Crystal & System & Functional & Remark & Result \\
\hline
CCC(ads) → C2(ads) + C(ads) on Si-terminated NbSi₂(101̄2) & - & harmonic transition-state theory on RPBE//rev-vdW-DF2 & the surface itself rearranges; the saddle has no imaginary mode on a rigid slab; the barrier may be too low, as DFT didn't follow the whole path & log10 of the forward rate constant in s⁻¹ (200 °C) -8.4; log10 of the forward rate constant in s⁻¹ (300 °C) -4.7; log10 of the forward rate constant in s⁻¹ (400 °C) -2.0 \\
decomposition of adsorbed CH₃CH₂CH₂ to adsorbed CH₃CH₂CH and adsorbed H on the nitrogen-terminated (101̄1) face of ε-TaN & - & harmonic transition-state theory on RPBE//rev-vdW-DF2 & - & log10 of the forward rate constant in s⁻¹ (200 °C) 5.9; log10 of the forward rate constant in s⁻¹ (300 °C) 7.2; log10 of the forward rate constant in s⁻¹ (400 °C) 8.1; log10 of the backward rate constant in s⁻¹ (300 °C, per site at unit coverages) 1.5 \\
the reaction Si(CH3)2(OC(CF3)(CHC(CF3)(O)))* → Si(CH3)(OC(CF3)(CHC(CF3)(O)))* + CH3* on Ir(111) & - & harmonic transition-state theory on RPBE//rev-vdW-DF2 & - & log10 of the forward rate constant in s⁻¹ (200 °C) 6.8; log10 of the forward rate constant in s⁻¹ (300 °C) 7.7; log10 of the forward rate constant in s⁻¹ (400 °C) 8.4; log10 of the backward rate constant in s⁻¹ (300 °C, per site at unit coverages) 4.9 \\
Cu(111): C₂H₂* → 2 CH* & - & harmonic transition-state theory on r2SCAN+rVV10//rev-vdW-DF2 & the same calculation in rev-vdW-DF2 missed its lab check on barriers; the saddle has no imaginary mode on a rigid slab & log10 of the forward rate constant in s⁻¹ (200 °C) -9.3; log10 of the forward rate constant in s⁻¹ (300 °C) -5.4; log10 of the forward rate constant in s⁻¹ (400 °C) -2.6; log10 of the backward rate constant in s⁻¹ (300 °C, per site at unit coverages) 10.4; log10 of the reaction probability per collision from the gas (300 °C) -5.7 \\
the reaction C2H6* → C2H5* + H* on Ru(10-11) & - & harmonic transition-state theory on r2SCAN+rVV10//rev-vdW-DF2 & the same calculation in rev-vdW-DF2 missed its lab check on barriers & log10 of the forward rate constant in s⁻¹ (200 °C) 7.8; log10 of the forward rate constant in s⁻¹ (300 °C) 8.5; log10 of the forward rate constant in s⁻¹ (400 °C) 9.0; log10 of the backward rate constant in s⁻¹ (300 °C, per site at unit coverages) 3.1; log10 of the reaction probability per collision from the gas (300 °C) -1.9 \\
reaction AlH3(N(CH3)3)* → AlH2(N(CH3)3)* + H* on Al-terminated θ-CuAl2(001) precovered with 1.1 acac per nm² & 1.83 nm² cell, acac: acetylacetonate & harmonic transition-state theory on r2SCAN+rVV10//rev-vdW-DF2 & the same calculation in rev-vdW-DF2 missed its lab check on clean surfaces' barriers; may be too fast, as any rise to the separated fragments isn't counted & log10 of the forward rate constant in s⁻¹ (200 °C) 8.3; log10 of the forward rate constant in s⁻¹ (300 °C) 9.2; log10 of the forward rate constant in s⁻¹ (400 °C) 9.9; log10 of the reaction probability per collision from the gas (300 °C, if the layer doesn't block it) 0.0 \\
Al(N(CH₃)₂)2(Me-amd)* → Al(N(CH₃)₂)2* + Me-amd* on the Al/Ni-terminated NiAl(110) surface & Me-amd: N,N'-dimethylacetamidinate & harmonic transition-state theory on r2SCAN+rVV10//rev-vdW-DF2 & the same calculation in rev-vdW-DF2 missed its lab check on barriers; the saddle is mainly another motion than the bond's breaking & log10 of the forward rate constant in s⁻¹ (200 °C) 8.5; log10 of the forward rate constant in s⁻¹ (300 °C) 9.5; log10 of the forward rate constant in s⁻¹ (400 °C) 10.1; log10 of the backward rate constant in s⁻¹ (300 °C, per site at unit coverages) 7.9; log10 of the reaction probability per collision from the gas (300 °C) 0.0 \\
reaction Al(CH3CH(CH2)CH3)2(CH3)* → Al(CH3CH(CH2)CH3)(CH3)* + CH3CH(CH2)CH3* on Al-terminated Al3Ti(110) & - & harmonic transition-state theory on rev-vdW-DF2 & this method missed its lab check on barriers & log10 of the forward rate constant in s⁻¹ (200 °C) 9.5; log10 of the forward rate constant in s⁻¹ (300 °C) 10.0; log10 of the forward rate constant in s⁻¹ (400 °C) 10.4; log10 of the backward rate constant in s⁻¹ (300 °C, per site at unit coverages) 6.4; log10 of the reaction probability per collision from the gas (300 °C) -0.7 \\
the reaction SiH3CH3* → SiH2CH3* + H* on Si-terminated IrSi(011) (axes b < a < c) & - & harmonic transition-state theory on optB88-vdW//rev-vdW-DF2 & the same calculation in rev-vdW-DF2 missed its lab check on barriers; the saddle has no imaginary mode on a rigid slab; it probably has a faster way to split; the saddle is mainly another motion than the bond's breaking & log10 of the forward rate constant in s⁻¹ (200 °C) 12.0; log10 of the forward rate constant in s⁻¹ (300 °C) 12.1; log10 of the forward rate constant in s⁻¹ (400 °C) 12.1; log10 of the backward rate constant in s⁻¹ (300 °C, per site at unit coverages) 1.8; log10 of the reaction probability per collision from the gas (300 °C) -0.2 \\
*CH₃Br → *CH₃ + *Br over Mo(110) & - & harmonic transition-state theory on RPBE//rev-vdW-DF2 & - & log10 of the forward rate constant in s⁻¹ (200 °C) 8.5; log10 of the forward rate constant in s⁻¹ (300 °C) 9.3; log10 of the forward rate constant in s⁻¹ (400 °C) 9.8; log10 of the backward rate constant in s⁻¹ (300 °C, per site at unit coverages) -8.7; log10 of the reaction probability per collision from the gas (300 °C) -4.2 \\
dissociation of adsorbed Al(CH₃CH(CH₂)CH₃)2F into adsorbed Al(CH₃CH(CH₂)CH₃)F and CH₃CH(CH₂)CH₃ on Al/Rh-terminated RhAl(110) & - & harmonic transition-state theory on RPBE//rev-vdW-DF2 & - & log10 of the forward rate constant in s⁻¹ (200 °C) 10.2; log10 of the forward rate constant in s⁻¹ (300 °C) 10.7; log10 of the forward rate constant in s⁻¹ (400 °C) 11.0; log10 of the backward rate constant in s⁻¹ (300 °C, per site at unit coverages) 7.0; log10 of the reaction probability per collision from the gas (300 °C) -5.8 \\
PO* → O* + P* on Ni-terminated δ-Ni₂Si(100) (b < a < c setting) & - & harmonic transition-state theory on RPBE//rev-vdW-DF2 & - & log10 of the forward rate constant in s⁻¹ (200 °C) 11.7; log10 of the forward rate constant in s⁻¹ (300 °C) 11.9; log10 of the forward rate constant in s⁻¹ (400 °C) 12.0 \\
*COOH → *CO₂ + *H over W(110) & - & harmonic transition-state theory on optB88-vdW//rev-vdW-DF2 & the same calculation in rev-vdW-DF2 missed its lab check on barriers & log10 of the forward rate constant in s⁻¹ (200 °C) 6.5; log10 of the forward rate constant in s⁻¹ (300 °C) 7.5; log10 of the forward rate constant in s⁻¹ (400 °C) 8.3; log10 of the backward rate constant in s⁻¹ (300 °C, per site at unit coverages) -0.4 \\
reaction Co(EtCp)* → Co(cyclo[C(CHCH3)CHCHCHCH])* + H* on Co(0001) & - & harmonic transition-state theory on rev-vdW-DF2 & this method missed its lab check on barriers; the barrier may be too low, as DFT didn't follow the whole path & log10 of the forward rate constant in s⁻¹ (200 °C) 4.8; log10 of the forward rate constant in s⁻¹ (300 °C) 6.1; log10 of the forward rate constant in s⁻¹ (400 °C) 7.0; log10 of the backward rate constant in s⁻¹ (300 °C, per site at unit coverages) 6.2 \\
loss of one F atom from adsorbed SiFCH₃ to the Co/Si-terminated CoSi(100) surface, leaving SiCH₃* and F* & - & harmonic transition-state theory on optB88-vdW//rev-vdW-DF2 & the same calculation in rev-vdW-DF2 missed its lab check on barriers & log10 of the forward rate constant in s⁻¹ (200 °C) 5.6; log10 of the forward rate constant in s⁻¹ (300 °C) 6.6; log10 of the forward rate constant in s⁻¹ (400 °C) 7.3; log10 of the backward rate constant in s⁻¹ (300 °C, per site at unit coverages) 10.4 \\
the reaction SiCl2N(C(CH3)(NCH3))(CH3)* → Me-amd* + SiCl2* on Si-terminated NiSi2(111) & Me-amd: N,N'-dimethylacetamidinate & harmonic transition-state theory on optB88-vdW//rev-vdW-DF2 & the same calculation in rev-vdW-DF2 missed its lab check on barriers & log10 of the forward rate constant in s⁻¹ (200 °C) 4.7; log10 of the forward rate constant in s⁻¹ (300 °C) 6.1; log10 of the forward rate constant in s⁻¹ (400 °C) 7.2; log10 of the backward rate constant in s⁻¹ (300 °C, per site at unit coverages) 6.7 \\
SiCl₃F* -> SiCl₃* + F* on PtSi(011) with Si termination, in the b < a < c setting & - & harmonic transition-state theory on optB88-vdW//rev-vdW-DF2 & the same calculation in rev-vdW-DF2 missed its lab check on barriers & log10 of the forward rate constant in s⁻¹ (200 °C) 2.2; log10 of the forward rate constant in s⁻¹ (300 °C) 4.0; log10 of the forward rate constant in s⁻¹ (400 °C) 5.2; log10 of the backward rate constant in s⁻¹ (300 °C, per site at unit coverages) -6.6; log10 of the reaction probability per collision from the gas (300 °C) -8.2 \\
the reaction Mo(PF3)4* → Mo(PF3)3* + PF3* on Si-terminated tetragonal MoSi2(112) & - & harmonic transition-state theory on optB88-vdW//rev-vdW-DF2 & the same calculation in rev-vdW-DF2 missed its lab check on barriers; the surface itself rearranges & log10 of the forward rate constant in s⁻¹ (200 °C) 10.3; log10 of the forward rate constant in s⁻¹ (300 °C) 10.8; log10 of the forward rate constant in s⁻¹ (400 °C) 11.3 \\
the reaction Al(CH3CH(CH2)CH3)2F* → Al(CH3CH(CH2)CH3)F* + CH3CH(CH2)CH3* on Al/Co-terminated CoAl(110) & - & harmonic transition-state theory on optB88-vdW//rev-vdW-DF2 & the same calculation in rev-vdW-DF2 missed its lab check on barriers; an earlier saddle may be higher; no saddle was found on the path & log10 of the forward rate constant in s⁻¹ (200 °C) 12.1; log10 of the forward rate constant in s⁻¹ (300 °C) 12.5; log10 of the forward rate constant in s⁻¹ (400 °C) 12.7; log10 of the backward rate constant in s⁻¹ (300 °C, per site at unit coverages) 9.6; log10 of the reaction probability per collision from the gas (300 °C) 0.0 \\
SiCl₃F(ads) → SiCl₃(ads) + F(ads) on Si-terminated Mo₃Si(110) & - & harmonic transition-state theory on rev-vdW-DF2 & this method missed its lab check on barriers; DFT didn't follow the whole path & log10 of the forward rate constant in s⁻¹ (200 °C) 7.6; log10 of the forward rate constant in s⁻¹ (300 °C) 8.3; log10 of the forward rate constant in s⁻¹ (400 °C) 8.9; log10 of the backward rate constant in s⁻¹ (300 °C, per site at unit coverages) 0.8; log10 of the reaction probability per collision from the gas (300 °C) -4.5 \\
SiH₂Cl* dissociation to SiHCl* + H* over the Ru/Si-terminated CsCl-type RuSi(110) slab & - & harmonic transition-state theory on optB88-vdW//rev-vdW-DF2 & the same calculation in rev-vdW-DF2 missed its lab check on barriers & log10 of the forward rate constant in s⁻¹ (200 °C) 8.4; log10 of the forward rate constant in s⁻¹ (300 °C) 9.3; log10 of the forward rate constant in s⁻¹ (400 °C) 10.0; log10 of the backward rate constant in s⁻¹ (300 °C, per site at unit coverages) 10.5 \\
surface reaction TaH₂* + H* → TaH* + H₂* on the Si-terminated TaSi₂(101̄2) surface & - & harmonic transition-state theory on RPBE//rev-vdW-DF2 & the surface itself rearranges & log10 of the forward rate constant in s⁻¹ (200 °C, per site at unit coverages) 5.1; log10 of the forward rate constant in s⁻¹ (300 °C, per site at unit coverages) 6.7; log10 of the forward rate constant in s⁻¹ (400 °C, per site at unit coverages) 7.8; log10 of the backward rate constant in s⁻¹ (300 °C, per site at unit coverages) 8.5 \\
*CH₃CH₂C(O)CHCHCHCH → *CH₃CHC(O)CHCHCHCH + *H over Rh(111) & - & harmonic transition-state theory on rev-vdW-DF2 & this method missed its lab check on barriers & log10 of the forward rate constant in s⁻¹ (200 °C) 10.6; log10 of the forward rate constant in s⁻¹ (300 °C) 11.0; log10 of the forward rate constant in s⁻¹ (400 °C) 11.2; log10 of the backward rate constant in s⁻¹ (300 °C, per site at unit coverages) 6.5 \\
CH₃N(CH₃)NH* → N(CH₃)₂* + NH* on N/Ti-terminated TiN(100) & - & harmonic transition-state theory on optB88-vdW//rev-vdW-DF2 & the same calculation in rev-vdW-DF2 missed its lab check on barriers & log10 of the forward rate constant in s⁻¹ (200 °C) 4.9; log10 of the forward rate constant in s⁻¹ (300 °C) 6.4; log10 of the forward rate constant in s⁻¹ (400 °C) 7.5; log10 of the backward rate constant in s⁻¹ (300 °C, per site at unit coverages) -0.6 \\